Calculated properties

| Compound | Space group | System | Functional | Remark | Strain normal to the shear plane at 17.5% shear strain [%] | Strain normal to the shear plane at 21% shear strain [%] | Strain normal to the shear plane at 24.5% shear strain [%] | Strain normal to the shear plane at 28% shear strain [%] | Strain normal to the shear plane at 31.5% shear strain [%] |
|---|---|---|---|---|---|---|---|---|---|
| Co | Fm-3m | (111)[-1-12] shear loading, all other σ<sub>ij</sub> = 0 | PBEsol | past the first instability in PBEsol | 1.8 | 2.8 | 4.1 | 5.4 | 6.6 |